First-principles data

Cu$_{2}$AgIn$_{4}$ (No. 166) | DFT (LDA) | average volume per atom: 19.7 Å^3/atom
MgBe$_{2}$Zn$_{2}$S$_{5}$ (No. 160), R3m site ordering, fraction of unlike pairs = 30% | DFT-HSE06 | theoretical energy gap: 3.88 eV
ordered Ba$_{0.5}$Ca$_{0.5}$Mg$_{2}$P$_{2}$ (No. 67) | DFT-r2SCAN | density ρ: 2.896 g/cc | avg. NN distance r$_{NN}$: 2.701 Å | a-axis lattice constant: 5.895 Å | unit-cell parameter b: 13.17 Å | cell length c: 11.78 Å | average of the 4 shortest interatomic distances from the P site: 2.567 Å
antimony trichloride (No. 40) | DD-RSH-CAM | theoretical lowest direct bandgap: 5.164 eV